Simulation summary

Formula  System  Method  Remark  Isotropic component of the ¹⁷⁷Hf hyperfine tensor [MHz]  Dipolar ¹⁷⁷Hf hyperfine coupling constant T (A∥ = a_iso + 2T) [MHz]
baddeleyite-type hafnium oxide  W_Hf–Y_Hf center, charge -1, spin 1, about C1 symmetry, nucleus: Hf with 7 O at 2.00 to 2.29 Å, 3.4 Å from the atom with the most spin  PBEsol on HSE06 geometries  hardly checked against measurements for such a metal; the isotropic part lacks core polarization  4.38  0.50